Calculated properties

## HCHO* → CH<sub>2</sub>* + O* on Ru(0001) with 1.9 chd per nm², 1.59 nm² cell, chd: 1,3-cyclohexadiene
harmonic transition-state theory on rev-vdW-DF2 results
remark: this method missed its lab check on clean surfaces' barriers; any barrier to entering the layer is left out
log10 γ (reaction probability per gas-phase collision with the surface, no blocking by the layer, 300 °C): 0.0

## decomposition of surface-bound CH<sub>3</sub>CH<sub>2</sub>I to surface-bound CH<sub>3</sub>CHI and H on Mo(110) with 4.5 coadsorbed N(CH<sub>3</sub>)<sub>2</sub> per nm², supercell area of 1.12 nm²
harmonic transition-state theory on rev-vdW-DF2 results
remark: this method missed its lab check on clean surfaces' barriers; the layer rearranges into a higher form than its reference, and a lower one may exist; may be too fast, as any rise to the separated fragments isn't counted; a reactant or product has no intact minimum; further bonds break past the saddle
log10 γ (reaction probability per gas-phase collision with the surface, no blocking by the layer, 300 °C): -14.8